We ran DFT-r2SCAN on monoclinic Cu2S2Se2SiZn (C2, no. 5) and found that its electron effective mass is 0.18 electron masses.

When monoclinic Cd5HgS4Se2 (C2, no. 5) is calculated with r2SCAN+D3(BJ), the electron effective mass is 0.17 electron masses.

When triclinic Ag2BGaSSe3 (P1, no. 1) is calculated with DFT (LDA), the electron effective mass is 0.13 electron masses.

We ran DFT-PBEsol on cubic Ba2MoO6Sr (Fm-3m, no. 225) and found that its electron effective mass is 0.76 electron masses.

When trigonal AlGeO3 (P-31m, no. 162) is calculated with BLYP, the electron effective mass is 0.41 electron masses.

When cubic Ba2O6SSr (Fm-3m, no. 225) is calculated with DFT-PBEsol, the electron effective mass is 0.50 electron masses.

When RbAg2RhF6 (R-3) is calculated with DFT-PBEsol, the electron effective mass is 0.56 electron masses.

We ran PBEsol+SOC on trigonal IrKTe2 (P-3m1, no. 164) and found that its electron effective mass is 0.28 electron masses.

We ran rVV10 on tetragonal At4Ca4Cl3F (I-42m, no. 121) and found that its electron effective mass is 0.23 electron masses.

When Rb3TeO3F3 (R3) is calculated with MS0, the electron effective mass is 0.75 electron masses.

We ran DFT-PBEsol on TiMnSn2O8 (Immm) and found that its electron effective mass is 0.42 electron masses.

We ran SOGGA on triclinic ordered Al2Se1.5S1.5 (P1, no. 1) (remark: doubtful) and found that its electron effective mass is 0.46 electron masses.